Calculated properties

## Mg2Zn3SeS4 (I-4m2), F on Se's site
r2SCAN with HSE06 band edges results
zero-phonon line for hole capture in charge state 0: 2.56 eV
structural relaxation energy after a defect of charge 0 captures a hole: 1.13 eV
mean phonon energy of the q → q + 1 hole-capture transition with q = 0: 29 meV
lower bound on the Huang–Rhys factor S for hole capture in charge state 0: 38.8
classical barrier height E_b for nonradiative h⁺ capture at q = 0: 0.45 eV
emission peak energy for radiative hole capture in charge state 0: 1.43 eV

## Zn3CdSe4 (P-43m), Se-site F (F_Se)
r2SCAN with HSE06 band edges results
zero-phonon line for hole capture in charge state -1: 1.52 eV
structural relaxation energy after a defect of charge -1 captures a hole: 0.55 eV
mean phonon energy of the q → q + 1 hole-capture transition with q = -1: 20 meV
lower bound on the Huang–Rhys factor S for hole capture in charge state -1: 27.2
classical barrier height E_b for nonradiative h⁺ capture at q = -1: 0.43 eV
emission peak energy for radiative hole capture in charge state -1: 0.97 eV